Simulation summary

- Mn<sub>2</sub>Fe<sub>3</sub> (#12), (100) facet, 5.7 Å film: DFT-LDA work function Φ 3.42 eV
- LaNiIn (#189), (10-10) facet, 6.4 Å film: r2SCAN meta-GGA work function Φ 2.57 eV
- Y<sub>5</sub>Ir<sub>2</sub> (#15), (001) facet, 7.1 Å film: DFT-LDA work function Φ 2.73 eV
- LaPdGeP (#129), (100) facet, 8.3 Å film: HSE12s work function Φ 3.74 eV
- LaAsS (Pnma), (010) surface, 9.8 Å film: HSE06 hybrid DFT work function Φ 4.28 eV
- CaNi2P4 (Fddd), (100) surface, 6.4 Å film: r2SCAN meta-GGA work function Φ 4.34 eV
- Mg<sub>2</sub>B (#12), (100) facet, 10.8 Å film: DFT-LDA work function Φ 3.20 eV
- Mg<sub>6</sub>Ga<sub>2</sub>N (#225), (111) facet, 5.0 Å film: r2SCAN meta-GGA work function Φ 3.99 eV